Computed values

r2SCAN+rVV10 run on intralayer W interstitial in freestanding monolayer 2H-WSe₂ under 4% biaxial tensile strain (remark: not checked against measurements) finished: formation enthalpy of the neutral defect with respect to bcc W = 3.27 eV, energy of formation when neutral, tungsten-rich environment = 3.27 eV, energy of formation when neutral, selenium-rich environment = 4.75 eV
rev-vdW-DF2 run on intralayer S interstitial in freestanding monolayer 2H-MoS₂ under 2% biaxial tensile strain (remark: the same atoms are lower as another defect; not checked against measurements) finished: formation energy in the 0 charge state from α-S = 5.05 eV, energy of formation when neutral, molybdenum-rich environment = 6.37 eV, energy of formation when neutral, sulfur-rich environment = 5.05 eV